formula	space group	case	functional	remark	energy of formation [eV]
LaGaSe2	Pmn2_1, orthorhombic	neutral H at an interstitial site (H_i), 32-atom cell, μi = μi(pure element)	r²SCAN	-	1.0
BaCaTa2O6	P4/mmm	neutral Ca vacancy, 40-atom cell, from the pure elements	SevenNet-l3i5 (machine-learned potential)	-	0.4
Hg2Zn2SeTe3	Pm	neutral Zn vacancy (site 2 of 4), 32-atom cell, from the pure elements	r2SCAN+D4	-	2.2
Si8Ge5Sn3	P1, triclinic	neutral Si vacancy (V_Si) (site 6 of 8), 32-atom cell, μi = μi(pure element)	HSE	doubtful: it includes the strain energy of another functional's geometry	1.5